- ErScO2Te in P2_1/m: r2SCAN meta-GGA V/N 18.3 Å3/atom
- Y4AuGa12 in Im-3m: r2SCAN meta-GGA density of states at the Fermi level 0.30 per eV per atom
- Mg(VO)2(PO4)2 in P21/c: r2SCAN+U Néel temperature TN 5.2 K, MFA critical temperature Tc 15 K, Curie–Weiss temperature -6.5 K, spin-wave bandwidth 8.5 meV, maximum spin wave speed c_max 1.9 km s⁻¹, minimum magnon velocity v_min 1.0 km s⁻¹
- PaIrSn in F-43m: r2SCAN meta-GGA V/N 23.9 Å3/atom
- meisserite (Na5UO2(HSO4)(SO4)3·H2O): r2SCAN + SOC hole-band spin splitting 0.00 meV, valence-band spin-splitting strength αv 0.00 eV Å, energy separation of the spin-split conduction bands 0.00 meV, spin-splitting parameter α of the conduction band 0.00 eV Å
- Y2Pd3AlGe4 in P-4m2: r2SCAN meta-GGA ε2 at 3 eV excluding the intraband (Drude) term 14, ε2 at 5 eV excluding the intraband (Drude) term 8.3
- Cs2SbBr5 in I4mm: r2SCAN+rVV10 shifted to the HSE06 gap RI (long-wavelength limit) 1.93, electronic contribution to the dielectric constant 3.72, 589 nm refractive index 2.01, zero-frequency electronic birefringence Δn(0) 0.164, birefringence at a wavelength of 589 nm 0.210, Abbe number Vd 15
- Sc4IrIn3 in P4/mmm: r2SCAN meta-GGA nearest-neighbour Sc–Ir distance 2.78 Å, nearest-neighbour Sc–In distance 3.12 Å